compound	space group	case	method	remark	zero-phonon line (ZPL) for hole capture at q = -1 [eV]	relaxation energy for hole capture in charge state -1 [eV]	mean phonon energy Eph for capture of a hole by the -1 charge state [meV]	Huang–Rhys factor (lower bound) for hole capture in the -1 charge state	classical nonradiative hole-trapping barrier (defect charge -1 before capture) [eV]	Eem (radiative h⁺ capture, initial charge -1) [eV]
Sr5Ti2N6	C2/c	point defect N_i	r²SCAN with HSE06 band edges	-	1.62	0.65	72	9.1	0.36	0.97
SrTeO4	Pbcn	point defect Cl_O, 8d site (0.21, 0.33, 0.13)	r²SCAN with HSE06 band edges	further charges may be stable	2.73	1.22	45	27.1	0.47	1.51